## cubic LuBa2SbO6 (space group Fm-3m, cubic)
r2SCAN results
optical dielectric constant calculated with r2SCAN: 4.03

## tetragonal ZnCdGeSe4 (space group I-4, tetragonal)
r2SCAN results
optical dielectric constant calculated with r2SCAN: 7.09

## monoclinic NaAsSe2 (space group Pm, monoclinic)
r2SCAN results
optical dielectric constant calculated with r2SCAN: 11.09

## alpha-BaZr(PO4)2 (space group C2/m)
r2SCAN results
optical dielectric constant calculated with r2SCAN: 2.89

## tetragonal magnesium antimonate (space group P42/mnm, tetragonal)
r2SCAN results
optical dielectric constant calculated with r2SCAN: 3.82

## monoclinic BiLi5O5 (space group C2/m, monoclinic)
r2SCAN results
optical dielectric constant calculated with r2SCAN: 3.56

## tetragonal ZnLiRbS2 (space group I-4m2, tetragonal)
r2SCAN results
optical dielectric constant calculated with r2SCAN: 4.09

## wolframite InTaO4 (space group P2/c)
r2SCAN results
optical dielectric constant calculated with r2SCAN: 4.50

## wolframite-type indium orthoniobate
r2SCAN results
optical dielectric constant calculated with r2SCAN: 4.84

## trigonal InTeI (space group P3m1, trigonal)
r2SCAN results
optical dielectric constant calculated with r2SCAN: 6.15

## monoclinic InLiGeS4 (space group Pc, monoclinic)
r2SCAN results
optical dielectric constant calculated with r2SCAN: 4.89

## monoclinic Bi2TlRbS4 (space group P2/m, monoclinic)
r2SCAN results
optical dielectric constant calculated with r2SCAN: 9.34